According to r²SCAN, Ti replacing In (site 1 of 3) in In7Te10 in #155 (1 in 14) has a lattice parameter a of 15.29 Å, a lattice parameter c of 19.13 Å, a mean dopant–neighbour distance over the 4 closest atoms of 2.732 Å and a change in cell volume per atom of -0.193 %.

At the HSE06 level, S replacing O (4-fold site) in Sr2SnO4 (strontium orthostannate) in #64 (1 in 16) shows a lattice parameter a of 5.954 Å, a b of 12.29 Å, a lattice parameter c of 5.995 Å, a mean dopant–neighbour distance over the 2 closest atoms of 2.459 Å and a change in cell volume per atom of 5.805 %.

According to r²SCAN, Al replacing Zn (site 1 of 2) in CdHg3Zn2S6 in #156 (12.5% Al) has a lattice parameter a of 4.051 Å, a lattice parameter c of 20.16 Å, a mean dopant–neighbour distance over the 4 closest atoms of 2.327 Å and a change in cell volume per atom of 0.976 %.

At the r2SCAN+rVV10 level, Bi replacing Hf in HfTe3 (hafnium tritelluride) in #11 (1 in 8) shows a lattice parameter a of 5.912 Å, a b of 3.953 Å, a lattice parameter c of 10.32 Å, a mean dopant–neighbour distance over the 8 closest atoms of 3.215 Å and a change in cell volume per atom of 3.044 %.